Calculations on BeZnTe2 in Pmc21 with PET-OMAD-S+D3(BJ) (machine-learned potential) yield a bulk modulus of 59 GPa.
With HSE06+D3(BJ), we obtain for Zr₃S₃Se₂Te in Cm, monoclinic (-0.75% equibiaxial strain in (001)) a calculated direct band gap of 0.639 eV.
With AM05, we obtain for SrMgAgZn in R3m, rhombohedral a density of states within about 0.2 eV of the Fermi energy of 0.551 states/eV per atom and a Fermi velocity averaged over the Fermi surface of 6.402 10⁵ m/s.
Calculations on PdPbF6 in R-3 with r2SCAN meta-GGA yield a lowest q = 0 optical phonon frequency ν_opt (minus sign if imaginary) of 86.92 1/cm, an average high-frequency dielectric constant of 3.506 and a directionally averaged long-wavelength refractive index of 1.873.